DFT results

Formula  Space group  Case  Theory  Remark  Formation energy shift per percent of tensile biaxial (001) strain, q = +1, at E<sub>F</sub> = E<sub>V</sub> [meV/%]  Strain derivative of the defect formation energy for uniaxial stress along [100] (tensile strain positive), charge state +1, E<sub>F</sub> at the VBM, minimum over defect orientations [meV/%]  Maximum strain derivative of the defect formation energy over orientations, uniaxial tension along [100], charge state +1, Fermi level at the VBM [meV/%]
α-quartz SiO2  P3221  As on Si's site next to Ga on Si's site, in its lowest form at each charge  DD-r²SCAN  the supercell may bias an open shell's anisotropy; not checked against measurements  9  -5  22